Computed values

r2SCAN meta-GGA run on orthorhombic In3GaTe4 (space group Pmmm), under uniaxial strain of -2.4% in the [010] direction, other dimensions fixed finished: mean distance to the nearest neighbour = 2.998 Å, shortest distance from Te to its first shell of neighbours = 2.998 Å, longest distance from Te to its first shell of neighbours = 3.111 Å